{"formula": "formation of HCl and Ge(OH)3(OGeH3) from HOCl and Ge(OH)3(GeH3) in aqueous solution", "case": "undissociated molecules at 1 mol/L in pure water, no explicit solvent", "xc": "DLPNO-CCSD(T)/CBS//B3LYP-D4 plus ωB97M-V/SMD solvation", "remark": "checked against only a few measurements", "Gibbs free energy change for the reaction at 25 °C [kJ/mol]": -282.1}
{"formula": "the aqueous reaction H2O2 + GeF(OH)(GeH3)2 → H2O + GeF(OH)(GeH3)(OGeH3)", "case": "undissociated molecules at 1 mol/L in pure water, no explicit solvent", "xc": "LC-ωPBE-D3(BJ)/SMD//B3LYP-D4", "remark": "checked against only a few measurements", "Gibbs free energy change for the reaction at 25 °C [kJ/mol]": -374.9}
{"formula": "gaseous GaCl(OH)2", "case": "name: chlorodihydroxogallium", "xc": "binary-encounter-Bethe (BEB) theory on G0W0 levels//ωB97X-D3(BJ)", "remark": "not checked against measurements", "position of the maximum in the electron ionisation cross-section [eV]": 87}
{"formula": "quartz (SiO2)", "sg": "P3221, #154", "case": "Zr-on-Si substitution paired with a Cu interstitial defect, charge 0, spin 1/2, about C1 symmetry, nucleus: O with 1 Si at 1.59 Å and 1 Zr at 1.99 Å, 2.69 Å from the atom with the most spin", "xc": "r2SCAN on HSE06 geometries", "remark": "this charge is never the stable one", "¹⁷O quadrupole coupling constant [MHz]": -2.57, "Voronoi spin population of the atom [electrons]": 0.095}
{"formula": "(100) facet of LiF", "case": "ligand transfer F* + SiCl2(CH3)2 → Cl* + SiFCl(CH3)2, which hands Cl to a top Li atom (originally bonded to 5 F), 1.18 nm² cell", "xc": "rev-vdW-DF2//r2SCAN+rVV10", "remark": "not checked against measurements; the product has a lower form", "reaction energy from the separated reactants to the separated products [eV]": 1.39, "energy to desorb the gaseous product [eV]": 0.93}
{"formula": "short-circuited TiN(111)/Al0.67Sc0.33N(0001)/TiN(111) capacitor with a wurtzite film and Ti-terminated electrodes", "case": "8 cation planes thick, ordered alloy with zigzag chains of the rarer cation, rock-salt TiN strained to fit the film, single domain, with Mg in place of all the outermost cations at its top interface, polarized away from the top interface, at the interface that the polarization points toward", "xc": "r2SCAN+rVV10", "remark": "not checked against measurements; the electrode is strained by up to 5.6%", "Sc(film)–Ti(electrode) contacts per unit interface area [per nm²]": 25.3, "shortest Sc(film)–Ti(electrode) distance [Å]": 2.79, "mean separation of film Sc and electrode Ti atoms in contact across the interface [Å]": 3.69, "Al(film)–Ti(electrode) contacts per unit interface area [per nm²]": 21.7, "shortest Al(film)–Ti(electrode) distance [Å]": 2.99, "mean separation of film Al and electrode Ti atoms in contact across the interface [Å]": 3.01}
{"formula": "fluorinated hexagonal (wurtzite) ZnO(10-10) with a surface F density of 11.9 nm⁻²", "case": "surface Zn atom (bonded to 3 F and O, and to Cl of the adsorbate; 1.4 Å below the adsorbate-free surface's top heavy atom) beside intact adsorbed HfCl4, coverage 0.75 per nm²", "xc": "PBEsol ΔSCF on r2SCAN+rVV10 geometries", "remark": "its lab check passed, but had no case like this; the surface is metastable, as it has a lower form; at best metastable, as a reacted form is lower; a bond of the surface opens", "ΔE_B(Zn 2p3/2) relative to the substrate line [eV]": 0.38}
{"formula": "the reaction SiHOCH3* → CH3O* + SiH* on Si-terminated ZrSi2(021) (axes c < a < b)", "xc": "harmonic transition-state theory on r2SCAN+rVV10//rev-vdW-DF2", "remark": "the same calculation in rev-vdW-DF2 missed its lab check on barriers", "log₁₀ of the forward rate constant k_f (s⁻¹) at 200 °C": 7.3, "log₁₀ of the forward rate constant k_f (s⁻¹) at 300 °C": 8.4, "log₁₀ of the forward rate constant k_f (s⁻¹) at 400 °C": 9.1, "log10 of the reverse rate constant in s⁻¹ at 300 °C, per site at unit coverages": -0.5}
{"formula": "HfZrO4", "sg": "Pc", "case": "Sr on Hf's site next to Ti on Hf's site, an ordered alloy, in its lowest form at each charge", "xc": "hybrid DFT (HSE06)", "remark": "the pair may not be bound; the supercell may bias an open shell's anisotropy; not checked against measurements", "linear strain dependence of the formation energy under in-plane biaxial tension on (001), defect charge -3, Fermi level pinned at the valence band edge [meV/%]": -244, "dE_f/dε (uniaxial stress ∥ [100], tensile ε > 0, q = -3, E_F = E_VBM) [meV/%]": -29}
{"formula": "gas-phase dissociation Fe(CO)4(NMe3)⁻ (in loosely held pieces) → Fe(CO)4⁻ + NMe3", "xc": "ωB97M-V//ωB97X-D3(BJ)", "remark": "not checked against measurements; the double hybrid and the other functionals disagree", "dissociation energy D_0 [eV]": 0.17}
{"formula": "a 5-atom Mg cluster on Si(111), with one CH3 on each top Si atom", "case": "unreacted with the surface", "xc": "rev-vdW-DF2", "remark": "the same calculation in r2SCAN+rVV10 missed its lab check; a larger cell may hold a lower, longer shape; the flat form may be barely stable, or a saddle", "energy of the heaped or upright form relative to the flat-lying form [eV]": -0.33}
{"formula": "zinc-blende SiC", "case": "B-on-Si substitution paired with a C antisite on the Si site, 3C polytype, charge 0, spin 1/2, about Cs symmetry, nucleus: Si with 4 C at 1.87 to 1.91 Å, 1.91 Å from the atom with the most spin, mean of 2 alike", "xc": "PBEsol on HSE06 geometries", "remark": "the isotropic part lacks core polarization", "A_iso(²⁹Si) [MHz]": 22.2, "axial component b of the ²⁹Si hyperfine tensor (A∥ = a + 2b) [MHz]": 0.31}
{"formula": "the reaction Al(CH3CH(CH2)CH3)2(acac)* → Al(CH3CH(CH2)CH3)(acac)* + CH3CH(CH2)CH3* on Al/Cu-terminated η2-CuAl(001) (axes b < c < a)", "case": "acac: acetylacetonate", "xc": "harmonic transition-state theory on r2SCAN+rVV10//rev-vdW-DF2", "remark": "the same calculation in rev-vdW-DF2 missed its lab check on barriers", "log₁₀ of the forward rate constant k_f (s⁻¹) at 200 °C": 8.5, "log₁₀ of the forward rate constant k_f (s⁻¹) at 300 °C": 9.2, "log₁₀ of the forward rate constant k_f (s⁻¹) at 400 °C": 9.8, "log10 of the reverse rate constant in s⁻¹ at 300 °C, per site at unit coverages": 3.2, "log10 of the reactive sticking probability at 300 °C": 0.0}
{"formula": "regular Si–O bond, near-interface, SiO2 on Si0.5Ge0.5(001), strained to Si", "case": "0.6 Å into the Si0.5Ge0.5 from interface 1, total charge 0, reaction: Si-O + NH3 → Si-NH2 + H-O", "xc": "RPBE", "remark": "one path at one site in one model; the bonds that change differ from those named; more than one step, with one saddle converged; not checked against measurements", "energy at the top of the minimum-energy path relative to the unreacted neutral site and isolated NH3 [eV]": 2.85}
{"formula": "initially bare Mo(110), then modified (added Br: 7.2 per nm²)", "case": "recoil ejection of MoBr2 from the surface, kick along the outward normal to the group MoBr2 as a whole with ligands that it shared with its neighbours, which has 10 Mo-Mo and 4 Br-Mo bonds to the surface and whose Mo lies 2.08 Å below the highest atom, 0.84 nm² cell at 0 K, one trajectory after a recoil of 9.642 eV", "xc": "r2SCAN molecular dynamics", "peak restoring force on the MoBr2 group [eV/Å]": 4.40, "increase in MoBr2 height at maximum force F_max [Å]": 1.16, "MoBr2 exit angle relative to the normal as it clears the surface [deg]": 10, "lateral kinetic energy of MoBr2 as it clears the surface [eV]": 0.01, "E_kin (rot. + vib.) of the outgoing MoBr2 as it escapes the surface [eV]": 0.33, "E_k(slab) when the MoBr2 gets clear of the surface [eV]": 0.73}
{"formula": "baddeleyite-type HfO2", "case": "Sn-on-Hf substitution paired with a Cu interstitial defect, charge +2, spin 1/2, about C1 symmetry, nucleus: Hf with 7 O at 2.04 to 2.23 Å and 1 Cu at 2.56 Å, 2.56 Å from the atom with the most spin", "xc": "hybrid DFT (HSE06)", "remark": "hardly checked against measurements for such a metal; the isotropic part lacks core polarization", "isotropic hyperfine coupling constant of ¹⁷⁷Hf [MHz]": -5.40, "¹⁷⁷Hf anisotropic hyperfine parameter b (A∥ = a + 2b) [MHz]": -0.31}